When fcc Rh symmetric tilt Σ5 (210)/[001] GB with Nb solute (optimal segregation site, A = 0.81 nm² per solute atom) is calculated with DFT-r2SCAN, the nearest Rh neighbor distance of the Nb solute is 2.61 Å, the net Bader charge of the Nb solute is 1.51 e and the volume of the Voronoi polyhedron around the Nb solute is 15.3 Å3.